Calculated properties

At the HSE06 ΔSCF on r²SCAN+rVV10 geometries level, a C atom (bonded to 3 H and N; one of 6 alike) of intact adsorbed Al(NMe2)3 on α-cristobalite SiO2(101) surface with 4.9 single silanol groups per nm² (θ = 0.61 nm⁻²) (remark: its lab check passed, but had no case like this; at best metastable, as a reacted form is lower) shows a C 1s BE (vs. E_vac of the adsorbate-free surface, one-point calibration to experiment) of 290.86 eV. At the DFT (r2SCAN) level, an O atom (bonded to 1 In, 1 Ga and 1 Zn; 3.12 Å from the defect) at an O vacancy (charge 0; the missing O was bonded to 1 In and 3 Zn; nearest metals In at 1.6 Å, Zn at 1.8 Å, Zn at 2.2 Å, Zn at 2.6 Å and In at 3.2 Å) in amorphous InGaZnO4 (remark: not checked against measurements; a learned potential made the glass; with the core hole its sign may differ) shows an O 1s binding energy shift in the initial-state approximation, relative to the O mean in the pristine film of -0.36 eV and an initial-state O 1s core-level binding energy shift relative to the same atom in the defect-free structure of 0.07 eV.